Simulation summary

| compound | symmetry | system | functional | result |
|---|---|---|---|---|
| Hf<sub>8</sub>B<sub>3</sub>C<sub>5</sub> | I4/mmm, tetragonal | - | DFT-PBEsol | atomic volume 13 Å^3/atom |
| MoW<sub>5</sub>Ta(100) | Fmm2, orthorhombic | 7.9 Å film | r2SCAN+SOC | N(E) within ~0.2 eV of E<sub>F</sub> 0.766 states/eV per atom |
| Zn<sub>3</sub>Hf<sub>5</sub>(110) | P4/mmm, tetragonal | 6.8 Å film | hybrid DFT (HSE06) | calculated energy band gap 0.0 eV |
| AgScSe<sub>2</sub>(10-10) | P-3m1, trigonal | 16.7 Å film | hybrid DFT (HSE06) | E<sub>vac</sub> − E<sub>CBM</sub> 4.2 eV |